DFT results

At the DFT-r2SCAN level, Nb$_{3}$SnB$_{2}$ [P6$_{3}$/mmc, #194] shows an interband ε2 (3 eV) of 18 and an interband ε2 (5 eV) of 15.
At the DFT-r2SCAN level, PbTe$_{5}$O$_{11}$ [C2/c, #15] shows a volume of 16.2 Å³ per atom.
According to DFT-r2SCAN, La2PdGa7 [P-4m2] has a mean Bader basin volume (La) of 22.9 Å³, a mean Bader basin volume (Pd) of 21.6 Å³ and a mean Bader basin volume (Ga) of 18.8 Å³.
At the r2SCAN+rVV10 level, TiVBi [I4/mmm] shows an electrons per atom (filled shells, Bi 6p) of 3.4 and a band centre from the Fermi level (filled shells, Bi 6p) of -2.74 eV.
At the DFT-r2SCAN level, Y$_{8}$P$_{3}$SeS$_{4}$ [R$\bar{3}$m, #166] shows a states at the Fermi level of 0.29 per eV per atom.
At the r2SCAN+U level, Ni$_{2}$CrTi$_{3}$(PO$_{4}$)$_{6}$ [R3, #146] shows an energy above hull of 16 meV/atom and a density of 3.41 g/cm³.
At the r2SCAN+rVV10 level, Cu2HgSnTe2S2 [Fmm2] shows a sunlight absorbed by an opaque piece of 67 %, a daylight through a 10 nm film of 49 %, a width of hyperbolic range of 0.00 eV and a mean interband ε2 from 800 to 2500 nm of 6.0.
According to r2SCAN+rVV10, ScZr$_{2}$Te$_{4}$ [C2/m, #12] has a field gradient Vzz (Sc) of -3.10 ×10²¹ V/m², a field gradient's asymmetry (Sc) of 0.57, a quadrupole coupling size (Sc) of 16.5 MHz, a highest NQR line (Sc) of 3.41 MHz, a field gradient Vzz (Zr) of -4.35 ×10²¹ V/m² and a field gradient's asymmetry (Zr) of 0.23.
At the r2SCAN+rVV10 level, Ca$_{2}$LaCBi [P4/mmm, #123] shows a states at the Fermi level of 0.32 per eV per atom.
At the r2SCAN+U level, CoRhAsO6 [P-31c] shows a shear modulus of 84.8 GPa, a Young's modulus of 216 GPa, a Poisson ratio of 0.27, a density of 6.00 g/cm³, a hydrostatic bulk modulus of 147 GPa and a universal anisotropy index of 0.58.
At the r2SCAN+U+rVV10 level, K6V3Cl14 [P3] shows a volume of 27.6 Å³ per atom.
According to DFT-r2SCAN, Zr$_{2}$AuGa$_{3}$ [Cm, #8] has a plasma frequency of 3.14 eV, a rms Fermi velocity of 4.16 ×10⁵ m/s, a resistivity times mean free path of 21.4 ×10⁻¹⁶ Ω m², a lowest plasma frequency of 2.84 eV, a highest plasma frequency of 3.66 eV and a resistivity times mean free path along best axis of 16.6 ×10⁻¹⁶ Ω m².